r2SCAN + spin-orbit coupling predicts that negative charge carriers (e⁻) in double perovskite Ca2ScSbO6 has a S at carrier concentration 1e+18 cm⁻³ and T = 300 K of -479 μV/K, a S at carrier concentration 1e+19 cm⁻³ and T = 300 K of -286 μV/K, a S at carrier concentration 1e+20 cm⁻³ and T = 300 K of -140 μV/K and a S at carrier concentration 1e+21 cm⁻³ and T = 300 K of -52 μV/K.
r2SCAN + spin-orbit coupling predicts that hole-type charge carriers in chalcopyrite MgSnAs2 (remark: The undoped crystal's own electrons and holes change the coefficient by 10 μV/K or more up to 10¹⁸ per cm³ at 900 K, and the second set's often at heavier doping and lower temperature too. Those values hang on the gap, and on giving electrons and holes the same relaxation time. r2SCAN usually makes a gap too narrow. HSE06 gives these bands a gap of 1.25 eV) has a S at carrier concentration 1e+18 cm⁻³ and T = 300 K of 448 μV/K, a S at carrier concentration 1e+19 cm⁻³ and T = 300 K of 267 μV/K, a S at carrier concentration 1e+20 cm⁻³ and T = 300 K of 130 μV/K and a S at carrier concentration 1e+21 cm⁻³ and T = 300 K of 49 μV/K.
HSE06 + spin-orbit coupling gives negative charge carriers (e⁻) in Li1 Na3 O7 P2 [C222_1, no. 20] a S at carrier concentration 1e+18 cm⁻³ and T = 300 K of -411 μV/K, a S at carrier concentration 1e+19 cm⁻³ and T = 300 K of -219 μV/K and a S at carrier concentration 1e+20 cm⁻³ and T = 300 K of -67 μV/K.
r2SCAN + spin-orbit coupling predicts that hole-type charge carriers in Ag3 Ga1 O8 P2 [C2/m, no. 12] has a S at carrier concentration 1e+18 cm⁻³ and T = 300 K of 748 μV/K, a S at carrier concentration 1e+19 cm⁻³ and T = 300 K of 549 μV/K, a S at carrier concentration 1e+20 cm⁻³ and T = 300 K of 352 μV/K and a S at carrier concentration 1e+21 cm⁻³ and T = 300 K of 160 μV/K.
r2SCAN + spin-orbit coupling gives hole-type charge carriers in Se4 Te1 [Cc, no. 9] (remark: The undoped crystal's own electrons and holes change the coefficient by 10 μV/K or more up to 10¹⁸ per cm³ at 600 K and up to 10¹⁹ at 900 K, and the second set's often at heavier doping and lower temperature too. Those values hang on the gap, and on giving electrons and holes the same relaxation time. r2SCAN usually makes a gap too narrow. HSE06 gives these bands a gap of 1.09 eV) a S at carrier concentration 1e+18 cm⁻³ and T = 300 K of 560 μV/K, a S at carrier concentration 1e+19 cm⁻³ and T = 300 K of 363 μV/K, a S at carrier concentration 1e+20 cm⁻³ and T = 300 K of 173 μV/K and a S at carrier concentration 1e+21 cm⁻³ and T = 300 K of 30 μV/K.
r2SCAN + spin-orbit coupling predicts that hole-type charge carriers in chalcopyrite MgSnSb2 (remark: The undoped crystal's own electrons and holes change the coefficient by 10 μV/K or more up to 10¹⁹ per cm³ at 900 K, and the second set's often at heavier doping and lower temperature too. Those values hang on the gap, and on giving electrons and holes the same relaxation time. r2SCAN usually makes a gap too narrow. HSE06 gives these bands a gap of 0.85 eV) has a S at carrier concentration 1e+18 cm⁻³ and T = 300 K of 400 μV/K, a S at carrier concentration 1e+19 cm⁻³ and T = 300 K of 224 μV/K, a S at carrier concentration 1e+20 cm⁻³ and T = 300 K of 91 μV/K and a S at carrier concentration 1e+21 cm⁻³ and T = 300 K of 28 μV/K.
HSE06 + spin-orbit coupling predicts that hole-type charge carriers in Al2 O6 W1 [P-31m, no. 162] has a S at carrier concentration 1e+18 cm⁻³ and T = 300 K of 520 μV/K, a S at carrier concentration 1e+19 cm⁻³ and T = 300 K of 324 μV/K, a S at carrier concentration 1e+20 cm⁻³ and T = 300 K of 148 μV/K and a S at carrier concentration 1e+21 cm⁻³ and T = 300 K of 70 μV/K.
r2SCAN + spin-orbit coupling predicts that negative charge carriers (e⁻) in Au1 P1 [Imma, no. 74] (remark: The undoped crystal's own electrons and holes change the coefficient by 10 μV/K or more up to 10¹⁸ per cm³ at 900 K, and the second set's often at heavier doping and lower temperature too. Those values hang on the gap, and on giving electrons and holes the same relaxation time. r2SCAN usually makes a gap too narrow. HSE06 gives these bands a gap of 1.19 eV) has a S at carrier concentration 1e+18 cm⁻³ and T = 300 K of -369 μV/K, a S at carrier concentration 1e+19 cm⁻³ and T = 300 K of -183 μV/K and a S at carrier concentration 1e+20 cm⁻³ and T = 300 K of -57 μV/K.
r2SCAN + spin-orbit coupling gives electrons in Ba3Sr2CaTe6 [C2/m] a S at carrier concentration 1e+18 cm⁻³ and T = 300 K of -486 μV/K, a S at carrier concentration 1e+19 cm⁻³ and T = 300 K of -291 μV/K, a S at carrier concentration 1e+20 cm⁻³ and T = 300 K of -119 μV/K and a S at carrier concentration 1e+21 cm⁻³ and T = 300 K of -29 μV/K.
r2SCAN + spin-orbit coupling gives hole-type charge carriers in Au1 Cu1 S4 [P2/c, no. 13] (remark: The undoped crystal's own electrons and holes change the coefficient by 10 μV/K or more up to 10¹⁸ per cm³ at 300 K, up to 10¹⁹ at 600 K and up to 10²⁰ at 900 K, and the second set's often at heavier doping and lower temperature too. Those values, of which some even have their sign reversed, hang on the gap, and on giving electrons and holes the same relaxation time. r2SCAN usually makes a gap too narrow. HSE06 gives these bands a gap of 0.71 eV) a S at carrier concentration 1e+18 cm⁻³ and T = 300 K of 320 μV/K, a S at carrier concentration 1e+19 cm⁻³ and T = 300 K of 283 μV/K, a S at carrier concentration 1e+20 cm⁻³ and T = 300 K of 127 μV/K and a S at carrier concentration 1e+21 cm⁻³ and T = 300 K of 46 μV/K.
r2SCAN + spin-orbit coupling gives negative charge carriers (e⁻) in hexagonal InGaO3 a S at carrier concentration 1e+18 cm⁻³ and T = 300 K of -304 μV/K, a S at carrier concentration 1e+19 cm⁻³ and T = 300 K of -128 μV/K and a S at carrier concentration 1e+20 cm⁻³ and T = 300 K of -34 μV/K.
r2SCAN + spin-orbit coupling predicts that hole-type charge carriers in Ca5 Mo2 N7 [P-1, no. 2] (remark: The undoped crystal's own electrons and holes change the coefficient by 10 μV/K or more up to 10¹⁸ per cm³ at 900 K, and the second set's often at heavier doping and lower temperature too. Those values hang on the gap, and on giving electrons and holes the same relaxation time. r2SCAN usually makes a gap too narrow. HSE06 gives these bands a gap of 2.20 eV; The holes are so heavy that they may hop rather than move in bands, which the calculation assumes) has a S at carrier concentration 1e+18 cm⁻³ and T = 300 K of 675 μV/K, a S at carrier concentration 1e+19 cm⁻³ and T = 300 K of 477 μV/K, a S at carrier concentration 1e+20 cm⁻³ and T = 300 K of 278 μV/K and a S at carrier concentration 1e+21 cm⁻³ and T = 300 K of 75 μV/K.